Simulation summary

- zinc-blende CdTe (space group F-43m), Mn on Cd's site: hybrid DFT (HSE06) distance from the Mn atom to its nearest neighbour, Te (charge 0) 2.76 Å, displacement of the Mn atom from the lattice site (charge 0) 0.05 Å
- trigonal Te (space group P3121), interstitial Mn: r2SCAN+rVV10 distance from the Mn atom to its nearest neighbour, Te (charge +2) 2.74 Å, distance from the Mn atom to its nearest neighbour, Te (charge +1) 2.61 Å